Computed values

compound  space group  case  theory  remark  trap level Et − Ev (-/0) [eV]
PZT 50/50  No. 160  Co_i defect  G0W0 from r²SCAN + r²SCAN relaxation energies  a lower state may be missing; less sure for a partly filled d or f shell; the carriers may be the host's own; a charge may not be stable; the host's gap is unsure; not converged with the cell's size; not checked against measurements  3.56